Computed values

O-deficient site (V_O) with added N close to the a-HfO₂/a-InGa₃Zn₂O₈ interface, at a depth of 1.0 Å in amorphous HfO₂ from interface 1
functional: HISS
remark: one site in one model; includes a wider rearrangement of the stack; not checked against measurements
energy released on binding a free N atom, with the defect in charge state +1 both before and after: 4.34 eV